Calculated properties

Task: estimate the PET-OMat-S (machine-learned potential) result for BaSr₂Li₄ in Immm, no. 71.
Answer: arithmetic mean of the Voigt and Reuss shear moduli 5.32 GPa, aggregate Young's modulus Y (VRH) 13.66 GPa, isotropic Poisson ratio (VRH) 0.284, aggregate compressional wave velocity VP 2.890 km s⁻¹, transverse elastic wave velocity in the polycrystal 1.587 km s⁻¹ and elastic Debye temperature θD 156.3 K

Q: What does r²SCAN give for Hf₂PdSi₂ in C2/m, no. 12 (with the lattice vectors of Hf₂CoSi₂)?
A: The DOS near EF (about ±0.2 eV) is 0.368 states/eV per atom.

Task: estimate the r²SCAN result for Hf₂GaN in R3̄m, no. 166 ([112̄0] axis strained by -1.5%, remaining dimensions unchanged).
Answer: DOS near EF (about ±0.2 eV) 0.331 states/eV per atom, average electron speed at the Fermi level 5.701 10⁵ m/s, E_strain 3.646 meV/atom and stress along the uniaxial loading direction (positive for tension) -5.035 GPa

Task: estimate the GFN1-xTB (tight binding) result for germanium-III (under biaxial strain of +0.5% in the (001) plane).
Answer: calculated Eg^dir 0.516 eV

Q: What does SevenNet-0+D3(BJ) (machine-learned potential) give for C4H12F4O2Te2Sn2 in P-1?
A: The E_form is -0.74 eV/atom.

Task: estimate the HSE06+D3(BJ) result for C₆H₈I₄Hg₂N₂ in P1̄, no. 2 (remark: doubtful).
Answer: harmonic mean of the directional hole effective masses 0.996 m_e

Task: estimate the HSE06 result for ZrRuSi in P2₁/m, no. 11.
Answer: DOS near EF (about ±0.4 eV) 0.387 states/eV per atom and ΔE (vs. P6̄2m phase) 65.27 meV/atom

Q: What does PBEsol+D3 give for BaHgBi in P6₃/mmc, no. 194?
A: The DOS near EF (about ±0.2 eV) is 0.487 states/eV per atom.

Q: What does PET-OMat-S (machine-learned potential) give for GdRhGa in Cmcm?
A: The lowest zone-centre optic mode frequency (negative when imaginary) is 72.71 cm⁻¹.

Task: estimate the HSE06 result for Ti₂NbVO₈ in P2/m, no. 10 (under biaxial strain of +1% in the (001) plane).
Answer: calculated VBM–CBM gap 1.82 eV

Q: What does PET-MAD-S 1.6 (machine-learned potential) give for scheelite-type lithium lutetium fluoride?
A: The cell volume per atom is 11.4 Å³/atom.

Task: estimate the r²SCAN result for Mg₃NbIr₄ in I4₁/amd, no. 141.
Answer: DOS near EF (about ±0.4 eV) 0.280 states/eV per atom and total energy with respect to the P4/mmm-ordered phase 8.226 meV/atom

Task: estimate the BEEF-vdW result for Hf2Mn3Fe in R-3m.
Answer: spin polarisation in the vicinity of the Fermi level 16.90 % and maximum local spin moment 1.597 μB

Task: estimate the rSCAN result for TiCu₃ in Fm3̄m, no. 225 (remark: doubtful: it includes the strain energy of another functional's geometry).
Answer: E_form -0.06 eV/atom

Q: What does WC give for Li₉NSe₃ in Pm3̄m, no. 221?
A: The calculated Eg^dir is 2.171 eV.

Q: What does HSE12s give for Ti8Fe6IrPt in I4/mmm (-3% biaxial strain in the (110) plane)?
A: The DOS near EF (about ±0.4 eV) is 0.385 states/eV per atom.